Calculations on Mg2CuAgAs2 in Pm, monoclinic with r²SCAN yield an unscreened plasma frequency of 0.62 eV, a root-mean-square Fermi velocity of 3.08 ×10⁵ m/s, a ρλ of 425 ×10⁻¹⁶ Ω m², an ωp,min of 0.48 eV, a ħω_p (max) of 0.74 eV and a ρ0λ along the best axis of 329 ×10⁻¹⁶ Ω m².